VO₂ in #141 | GGA-PBE | magnetization M: 0.33 μ_B/atom
VMoN₂ in #123, under 3 GPa pressure | DFT-LDA (remark: doubtful) | magnetization M: 0.00 μ_B/atom